Computed values

DFT (PBEsol) predicts that the Bi_Ti defect in δ′-Ti2N (sublattice concentration 1/20) has a density of states within about 0.4 eV of the Fermi energy of 0.591 states/eV per atom.
DFT (PBEsol) gives La2Os4GaCu3C2 (I4mm) a formation energy of -0.1 eV/atom.
SevenNet-0 (machine-learned potential) predicts that CuAg3In4Te8 (Cm) has a bulk modulus B0 of 34 GPa.
HSE12s predicts that a (100) slab of α-Sr2VO4 (3.8 Å thick layer) (remark: doubtful) has an electron affinity (EA) of 1.3 eV.
DFT (PBEsol) gives HfAu5Zn4 (P4/mmm) a density of states within about 0.4 eV of the Fermi energy of 0.384 states/eV per atom.
SCAN+rVV10 gives Hg substituting for Ag (5-fold site) in Ag2Mo2O7 (P-1) (1 in 8) (remark: doubtful) a net spin magnetic moment per cell of 1 μ_B.
PBEsol+U gives rock-salt ZnO a calculated maximum gap around the Fermi energy of 1.497 eV and a calculated E_gap (HOMO-LUMO) of 1.497 eV. Experiment gives ZnO (P63mc) a band gap of 3.37 eV (300 K).
DFT (PBEsol) gives a thin (010)-oriented layer of Cu3GeO4 (thickness ≈ 11 Å, indices referred to the ordered cell, Se substituted for the outermost O) (remark: doubtful) a magnetic moment per atom of 0.0 Bohr magnetons per atom.
hybrid DFT (HSE06) predicts that the v_Ir (q = 0) defect in C15 YbIr2 (24-atom supercell) has a density of states within about 0.4 eV of the Fermi energy of 0.478 states/eV per atom.
DFT (r2SCAN) predicts that BaScAuS3 (Cmcm) (remark: without LO-TO splitting) has a top zone-centre optical mode of 330 cm⁻¹.
hybrid DFT (HSE06) gives a (100) slab of Mo2RuTe4 (P-1) (13.8 Å thick layer) (remark: doubtful: it includes the strain energy of another functional's geometry) a surface energy σ of 0.2 J/m².
LAK gives a (110) slab of Fr4TlBr5 (I4) (16.0 Å thick layer) (remark: doubtful: it includes the strain energy of another functional's geometry) a surface energy σ of 0.2 J/m².
DFT (r2SCAN) gives the v_Ru (q = 0) defect in Mo3Ru2Ni (P-6m2) (54-atom supercell) an average outward displacement of the defect's nearest neighbors of -0.009 Å and a max. displacement of host atoms of 0.062 Å.
DFT (r2SCAN) gives the v_P (q = 0) defect (site 2 of 5) in ordered In0.875Ga0.125P0.625As0.375 (P3m1) (48-atom supercell) a largest on-site spin moment of 0.086 μ_B.
hybrid DFT (HSE06) gives Sc3HfC2Sb2 (P3m1) a density of states within about 0.4 eV of the Fermi energy of 0.377 states/eV per atom.
DFT (r2SCAN) predicts that the v_Cs (q = 0) defect (8-fold site) in Cs4SrSn3Se9 (R3) (34-atom supercell, referenced to the pure elements) has an E_form of 3.8 eV.
DFT (PBEsol) gives W substituting for V in VIr6Rh (P4/mmm) (1 in 4) a density of states within about 0.4 eV of the Fermi energy of 0.919 states/eV per atom.
optB86b-vdW gives the (110) surface of Hf2VPt (P4/mmm) (6.9 Å film) a magnetic moment per atom of 0.6 Bohr magnetons per atom.
hybrid DFT (HSE06) gives La2CuSi2 (C2/m) (remark: doubtful: it includes the strain energy of another functional's geometry) a formation energy of -0.7 eV/atom.
PBEsol+SOC gives a (100) slab of UAs2 (P4/nmm) (7.8 Å thick layer) a density of states within about 0.2 eV of the Fermi energy of 1.876 states/eV per atom, a largest on-site spin moment of 1.150 μ_B and a largest absolute orbital contribution to an atom's magnetic moment of 1.565 μ_B.
optB88-vdW gives a (010) slab of Pb2CdS2Se (P1) (8.4 Å thick layer) a calculated bandgap of 1.2 eV.
hybrid DFT (HSE06) gives the v_Mg (q = 0) defect in ordered Mg0.5Cd0.5Te (Pmn21) (32-atom supercell) (remark: doubtful: the cells may be in different spin or electronic states, so their differences needn't come from the stated change) a calculated maximum gap around the Fermi energy of 1.915 eV.
MACE-MPA-0 (machine-learned potential) predicts that NbVO5 (P21/m) has a bulk modulus B0 of 87 GPa.
DFT (PBEsol) gives a thin (110)-oriented layer of CuAl5 (parent-cubic {111} orientation, thickness of about 9 Å, with replacement of the outermost aluminum by indium) an average distance from each atom to its closest neighbor of 2.742 Å, a z_max − z_min of the atomic positions of 10.07 Å and a distance from a substituted site to the nearest host atom in the film of 2.763 Å.